Simulation summary

Calculations on B on Ga's site next to Sc on Ga's site in wurtzite GaN [P63mc] (in its lowest form at each charge) with HSE06 (remark: not checked against measurements) yield a (+1/0) charge transition level above the VBM at -1.5% hydrostatic volume change of 0.294 eV, a (+1/0) charge transition level above the VBM at +1.5% hydrostatic volume change of 0.565 eV, a (+1/0) charge transition level above the VBM at -2% biaxial strain in the (001) plane of 0.026 eV, a (+1/0) charge transition level above the VBM at +2% biaxial strain in the (001) plane of 0.702 eV, a (+1/0) charge transition level above the VBM at -1% strain under uniaxial stress along [100], most favorable defect orientation of 0.388 eV and a (+1/0) charge transition level above the VBM at +1% strain under uniaxial stress along [100], most favorable defect orientation of 0.499 eV.